Simulation summary

Compound  Space group  expt.  Theory  Remark  Result
orthorhombic intermetallic KYPt2Bi2  Pmm2, orthorhombic  -  PBE  -  calculated band gap 0.00 eV
WNbCo6  P4/mmm  -  r²SCAN+rVV10  doubtful: it includes the strain energy of another functional's geometry  energy of formation 0.05 eV per atom
trigonal Te  -  bulk modulus = 23 GPa (298 K)  SevenNet-0 (machine-learned potential)  doubtful: it relaxed to a cell whose proportions differ from the given one's by over 8%  bulk modulus 52 GPa
tetragonal intermetallic CdAgCu2  P4/mmm, tetragonal  -  revPBE  doubtful: it includes the strain energy of another functional's geometry  energy of formation 0.09 eV per atom